Calculated properties

Compound; Space group; Case; Theory; Result; experimental value
K2MgSiTe4; No. 121; -; DFT-HSE06; "calculated least direct gap 2.08 eV; density 3.97 g/cm³; energy above competing phases -7 meV/atom"; -
Sr3Bi2Nb3O14; P-1; -; DFT-r2SCAN; calculated least direct gap 0.55 eV; -
zinc blende cadmium telluride; No. 216; -; DFT-HSE06; "calculated least direct gap 1.51 eV; calculated band gap with spin-orbit coupling 1.21 eV"; band gap = 1.45 eV (298 K), band gap = 1.5 eV (sphalerite, at Γ)
GeSb2S4; No. 160; -; DFT-HSE06; calculated least direct gap 0.39 eV; -
CsBeF3; No. 62; -; HSE06+D3; "calculated least direct gap 9.09 eV; density 3.69 g/cm³; energy above competing phases -3 meV/atom"; -
Mg2Ga2Se2S3; No. 164; -; DFT-HSE06; calculated least direct gap 2.47 eV; -
Ca2SnSiAs4; I-4; -; DFT-HSE06; calculated least direct gap 1.68 eV; -
beta-Mg3As2; P-3m1; -; r2SCANh; "calculated least direct gap 2.12 eV; calculated band gap with spin-orbit coupling 1.80 eV; density 3.50 g/cm³; energy above competing phases 31 meV/atom"; "Mg3As2 (Mn2O3 type, Ia-3): density = 3.148 g/cm³; Mg3As2 (cubic, Ia-3): band gap = 2.6 eV"
Sc2Te3 (scandium(III) telluride); No. 71; -; DFT-HSE06; "calculated least direct gap 1.31 eV; density 5.14 g/cm³"; Sc2Te3 (hexagonal): density = 5.29 g/cm³ (298 K)
Gd3InO6; R-3; -; DFT-HSE06; calculated least direct gap 5.25 eV; -
Zn2Ga2Ti2O9; No. 12; spin polarization neglected; r2SCAN+U; calculated least direct gap 2.36 eV; -
LiSb3O8; No. 14; -; DFT-HSE06; "calculated least direct gap 3.18 eV; calculated band gap with spin-orbit coupling 3.19 eV"; -
Al4SiO8; No. 12; -; DFT-HSE06; calculated least direct gap 6.73 eV; Al4SiO8 (mullite, Pbam): band gap = 7.7 eV (single crystal, 2:1-mullite)
K2Te3 (potassium tritelluride); No. 36; -; DFT-HSE06; calculated least direct gap 1.12 eV; -
Cs2TiGe3O9; No. 176; -; DFT-HSE06; calculated least direct gap 5.07 eV; -
In4GeSe8; R3m; -; HSEsol; "calculated least direct gap 0.21 eV; calculated band gap with spin-orbit coupling 0.06 eV; density 5.77 g/cm³; energy above competing phases 68 meV/atom"; -